{"compound": "gas-phase conversion of SiHCl3 to SiCl3OC(CH3)(O) via protonolysis by CH3C(O)OH with release of H2", "method": "transition-state theory with Eckart tunneling on CCSD(T)//ωB97X-D3(BJ)", "remark": "the same calculation in ωB97M-V missed its lab check on rates", "log10(k∞/cm³ molecule⁻¹ s⁻¹) at 100 °C": -27.5, "log10(k∞/cm³ molecule⁻¹ s⁻¹) at 200 °C": -25.0, "log10(k∞/cm³ molecule⁻¹ s⁻¹) at 300 °C": -23.2, "log10(k∞/cm³ molecule⁻¹ s⁻¹) at 400 °C": -22.0}
{"compound": "amorphous gallium zinc oxide with an atomic Ga:Zn ratio of 1:1", "system": "O atom (bonded to 2 Ga and 1 Zn; to 2 Ga and 2 Zn without the defect; 2.29 Å from the defect) at an O vacancy (charge +2; the missing O was bonded to 2 Ga and 2 Zn; nearest metals Ga at 2.2 Å, Zn at 2.4 Å, Zn at 2.5 Å, Ga at 2.6 Å and Ga at 3.2 Å)", "method": "r²SCAN", "remark": "such values missed their lab check; a learned potential made the glass", "¹⁷O quadrupole coupling C_Q (eQV_zz/h) [MHz]": 5.21, "quadrupole asymmetry parameter η": 0.37}
{"compound": "cubic ZnS", "system": "Pt_i, in the lowest form on its migration path", "method": "r²SCAN", "remark": "not checked against measurements", "P_min (q = 0), lowest principal value of the elastic dipole tensor Pij (P > 0 for expansion) [eV]": 9.3, "intermediate eigenvalue of the elastic dipole tensor in charge state 0 (positive for lattice expansion) [eV]": 9.5, "maximum eigenvalue of the elastic dipole tensor Pij for q = 0 (positive = expansive) [eV]": 15.1}
{"compound": "shorted capacitor of polar (Pca21) Hf0.5Zr0.5O2 (001) on Ti-ended TiN(111) and under Au(111)", "system": "8 cation planes thick, ordered alloy, rock-salt TiN and fcc Au strained to fit the film, abrupt single-domain model, polarization counted from cubic fluorite, polarized toward the top interface", "method": "r²SCAN+rVV10", "remark": "not checked against measurements", "avg. out-of-plane polar cation–anion offset (bulk) [angstrom]": 0.29}
{"compound": "gas-phase ion-pair formation e⁻ + PdH(hfac) → PdH⁺ + hfac⁻ + e⁻", "system": "hfac: hexafluoroacetylacetonato", "method": "PBE0-D3(BJ)//ωB97X-D3(BJ)", "remark": "not checked against measurements", "thermochemical threshold at 0 K [eV]": 7.51}
{"compound": "amorphous indium gallium oxide with an atomic In:Ga ratio of 1:1", "system": "O atom (bonded to 2 In and 2 Ga; 3.31 Å from the defect) at interstitial H (charge -1; as a hydroxyl; nearest metals In at 2.4 Å, Ga at 2.4 Å, Ga at 2.5 Å, Ga at 2.8 Å and Ga at 3.1 Å)", "method": "HSE06 on r²SCAN geometries", "remark": "such values missed their lab check; a learned potential made the glass; it may ionize in a larger cell; metals trap two of the electrons, and in HSE06 such forms are almost never as stable as charge +1", "¹⁷O quadrupole coupling C_Q (eQV_zz/h) [MHz]": -2.37}
{"compound": "A-type La2O3", "system": "Ge_La–V_La center, charge -1, spin 1/2, about C1 symmetry, nucleus: O with 4 La at 2.37 to 2.48 Å, 2.78 Å from the atom with the most spin", "method": "HSE", "remark": "this charge is never the stable one", "spin-up minus spin-down p occupation in the atom's PAW sphere [electrons]": 0.049}
{"compound": "clean Pd(111)", "system": "As atom (bonded to 3 Pd of the surface) of reacted AsH3 (split into As (on Pd) and 3 × H (on Pd)), coverage 0.95 per nm²", "method": "RPBE ΔSCF on r²SCAN+rVV10 geometries", "remark": "not checked against measurements; other products may be lower", "EB(As 3d5/2) + Φ(adsorbate-free surface) − EB(As 3d5/2 of As bonded to 3 H in gas-phase AsH3) [eV]": -2.98}